First-principles data

Formula & Space group & Case & Functional & Remark & Result \\
\hline
Si cluster model Si(OH)F2-SiH3 undergoing Si-Si oxidation by aqueous peroxyacetic acid & - & stepwise oxidative pathway, 1 M etchant, 3 added explicit waters & B3LYP-D4/C-PCM & this method missed its lab check & Gibbs energy rise at 25 °C (between the two points that set ωB97M-V's barrier) 35.3 kJ/mol \\
OH/H-terminated Ge(100)-(2×1) (one of each per dimer, all OH on the same side of the dimer row) & - & Si atom (in SiH3; bonded to 3 H, and to O of the surface) of the adsorbed product of the step O-H* + SiH3(NiPr2) → O-SiH3* + HNiPr2, adsorbate coverage of 0.78 per nm² & r2SCAN+rVV10 & the product may have lower forms & shortest bond length Si-H 1.48 Å; longest bond length Si-H 1.49 Å; bond length Si-O (to the surface) 1.64 Å; height above the adsorbate-free surface's top heavy atom 0.4 Å \\
bare Pt(111) & - & one impact of a neutral 14.3 eV Xe atom, incident at 45° from the normal, on a line that passes 1.59 Å from Pt at the top and 1.69 Å from Pt at the top, slab at 0 K, depths below the host's highest atom, negative above it & r2SCAN molecular dynamics & one trajectory, not a mean & depth of the projectile (at 83.9 fs) -1.71 Å; depth of the projectile (at 91.2 fs) -1.62 Å; depth of the projectile (at 130.7 fs) -1.81 Å; depth of the projectile (at 168.8 fs) -2.53 Å; depth of the projectile (at 224.5 fs) -3.71 Å; depth of the projectile (at 261.6 fs) -4.50 Å \\
atomic F adsorbed on hydroxylated rutile SnO2(110), with 4.7 terminal OH and 4.7 bridging OH per nm² & - & coverage 0.78 per nm², reacted: HF (with H from the surface, unbound) & r2SCAN+rVV10 & not checked against measurements; depends on the slab's thickness; other products may be lower & reactive adsorption energy from the gas (negative if exothermic) -1.30 eV \\
alpha-quartz SiO2 & - & Zr–C complex (Zr(Si)–C(Si)), charge 0, C1 symmetry, local vibrational mode: the 4th highest of 5, in a phonon gap & r²SCAN & the structure may be metastable in r2SCAN & share of the mode's kinetic energy (on an O 1.36 Å from the defect's C) 0.04; share of the mode's kinetic energy (on a nearby Si, the 3rd highest in share of 3 such) 0.03; angle of the motion from the c axis (for the defect's C) 75 degrees \\
Rh & Fm-3m & unsupported 0.27-nm-thick nanosheet with (110) faces, made, 2 atomic layers thick, [1-10] transport direction, T = 300 K & PBEsol + non-self-consistent spin-orbit coupling on rescaled r2SCAN geometries & not checked against measurements & ballistic conductance per width (Fermi level shifted by -0.2 eV) 6.37 G₀/nm; ballistic conductance per width (Fermi level shifted by -0.1 eV) 6.53 G₀/nm; ballistic conductance per width (Fermi level shifted by +0.1 eV) 7.36 G₀/nm; ballistic conductance per width (Fermi level shifted by +0.2 eV) 7.73 G₀/nm \\
amorphous 10:1:1 indium-gallium-zinc oxide & - & O atom (bonded to 3 In and 1 Zn; 3.47 Å from the defect) at an O vacancy (charge 0; the missing O was bonded to 3 In; nearest metals In at 1.8 Å, In at 1.8 Å, In at 3.0 Å, In at 3.2 Å and In at 3.5 Å) & r²SCAN & not checked against measurements; a learned potential made the glass; with the core hole its sign may differ & initial-state O 1s binding-energy shift (relative to its element's mean in the defect-free film) -0.30 eV; initial-state O 1s binding-energy shift (relative to the same atom without the defect) -0.16 eV \\
zinc-blende GaAs & F-43m & F substituting for As, 1×10²⁰ cm⁻³ neutral defects, fluorine relaxed off-site into a vacancy–interstitial-like configuration & PBEsol (partly with r2SCAN force constants) + T-matrix and Boltzmann transport & the same calculation in r2SCAN missed its lab check & mean phonon-defect scattering rate (0.5 THz) 0.16 ns⁻¹; mean phonon-defect scattering rate (1 THz) 3.4 ns⁻¹; mean phonon-defect scattering rate (1.5 THz) 61 ns⁻¹; mean phonon-defect scattering rate (2 THz) 58 ns⁻¹; mean phonon-defect scattering rate (3 THz) 69 ns⁻¹; mean phonon-defect scattering rate (4 THz) 170 ns⁻¹ \\
the gas-phase reaction W(NtBu)2I2 → W(NtBu)2I + I & - & - & a collision-limit estimate on PBE0-D3(BJ) & not checked against measurements & log10 of an upper bound on the high-pressure rate constant in s⁻¹ (200 °C) -17.1; log10 of an upper bound on the high-pressure rate constant in s⁻¹ (300 °C) -11.0; log10 of an upper bound on the high-pressure rate constant in s⁻¹ (400 °C) -6.7 \\
free-standing (111) slab of monoclinic (P21/c) ZrO2 with 5 cation layers & - & peroxide-type oxygen adsorption on both sides, 4 O per side per 49 Å² cell & r2SCAN+rVV10 & not checked against measurements & mean bond length of peroxide O bound to 2 cations (at the surface) 2.20 Å; mean Bader charge of peroxide O bound to 2 cations (at the surface) -0.66 e; mean bond length of peroxide O bound to 3 cations (at the surface) 2.22 Å; mean Bader charge of peroxide O bound to 3 cations (at the surface) -0.79 e \\
corundum (Al2O3) & - & Al monovacancy, μ_tot(q = +2) = 3 μB, μ_tot(q = +1) = 2 μB & HISS & the same atoms are lower as another defect; such values missed their lab check & emission width at 0 K (electron capture at charge +2) 0.83 eV \\
gaseous ReCl3 & - & name: rhenium trichloride & CCSD(T)//ωB97X-D3(BJ) & not checked against measurements; a ground state's spin is unsure; the ion may have a lower form & adiabatic electron affinity 2.54 eV; anion vertical detachment energy 3.09 eV \\
clean AlAs(110) & - & band of the skeletal bend at C bonded to As and three C (mixed with the bend of AsH bonded to Al and C; bend of AsH bonded to three Al; the 2nd highest in wavenumber of 3 such; one mode per cell) at the reacting site after the step AsH2C(CH3)3(g) → AsHC(CH3)3* + H* (at two bonded surface atoms (bare Al and bare As)), 1.4 nm² cell & r2SCAN+rVV10 & the product may have lower forms & share of the named motion in the band 32 % \\
IrAl & Pm-3m & N atoms randomly occupying interstitial sites, 2.8 per 100 lattice sites, initial site selected by a machine-learning potential, static lattice, directionally averaged & PBEsol + Kubo-Greenwood & not checked against measurements; the extrapolation to zero broadening is over 20% unsure; spin-orbit coupling, which is left out, would probably raise it; the interstitials may not be on their most stable site; another site could change it twofold or more; many interstitials left their starting site & residual resistivity 73.3 μΩ cm; residual resistivity per defect concentration 26 μΩ cm per % of sites \\
amorphous MoO3, OH coverage 4.1 nm⁻² (native MoOx model) & - & reaction Mo(NMe2)4 → Mo(NMe2)3* + NMe2* (with one of the surface's O pulled off it and onto the Mo; Mo(NMe2)4 = tetrakis(dimethylamido)molybdenum), at a gas pressure of 10 Pa, in a 1.46 nm² simulation cell & transition-state theory on rev-vdW-DF2//r2SCAN+rVV10 & this method missed its lab check on sticking probabilities; from a constrained structure, not a true saddle; its electronic state is in doubt; one patch of a glass that a learned potential made; other bonds change too; with estimated vibrations & log10 of the net rate per site in s⁻¹, ignoring competing reactions (150 °C) -11.1; log10 of the net rate per site in s⁻¹, ignoring competing reactions (250 °C) -6.7; log10 of the net rate per site in s⁻¹, ignoring competing reactions (350 °C) -3.6; log10 of the net rate per site in s⁻¹, ignoring competing reactions (450 °C) -1.4 \\
alpha-Si3N4 & - & K substituting for Si, 6c Wyckoff site, 4 N neighbors, mean distance 1.74 Å & r²SCAN & this charge state isn't settled & distance from the K atom to its nearest neighbour, N (charge +1) 2.52 Å; displacement of the K atom from the lattice site (charge +1) 2.92 Å \\